Simulation summary

Calculations on glassy (Hf0.62Ti0.38)O2 with r²SCAN (remark: a learned potential made the glass) yield a total dielectric constant (electronic + ionic) of 21.2.
With r²SCAN, we obtain for glassy germanium-antimony-tellurium-selenium (5 at.% Ge, 17 at.% Sb, 20 at.% Te and 58 at.% Se) (remark: a learned potential made the glass) a total dielectric constant (electronic + ionic) of 22.5.
Calculations on glassy Sn-Al-In-Ga-O (cation ratio Sn:Al:In:Ga = 34:32:20:14) with r²SCAN (remark: a learned potential made the glass) yield a total dielectric constant (electronic + ionic) of 12.4.
With r²SCAN, we obtain for amorphous Si85P9Ba6 oxide (remark: a learned potential made the glass) a total dielectric constant (electronic + ionic) of 4.34.
Calculations on glassy Ga-Sn-Zn-Al-O (cation ratio Ga:Sn:Zn:Al = 43:42:9:6) with r²SCAN (remark: a learned potential made the glass) yield a total dielectric constant (electronic + ionic) of 13.4.
With r²SCAN, we obtain for glassy In-Ge-Hf-O (cation ratio In:Ge:Hf = 65:22:13) (remark: a learned potential made the glass) a total dielectric constant (electronic + ionic) of 15.8.
With r²SCAN, we obtain for glassy Si-B-Ti-O (cation ratio Si:B:Ti = 53:27:20) (remark: a learned potential made the glass) a total dielectric constant (electronic + ionic) of 5.14.
Calculations on glassy Si37.4Sr3.7O19.4N39.4 with r²SCAN (remark: a learned potential made the glass) yield a total dielectric constant (electronic + ionic) of 8.47.